Calculations on O interstitial near the m-HfO2(001)/a-SiO2 interface (2.3 Å into the monoclinic HfO2 from interface 2, bonded to 3 Hf at charge 0, bonded to 3 Hf at charge -2) with r2SCAN meta-GGA (remark: one site in one model; the defect moves or rebonds away from this site; its depth differs with its charge; the same calculation in HSE06 missed its lab check) yield a transition level above valence band of monoclinic HfO2 (0/-2) of 1.31 eV.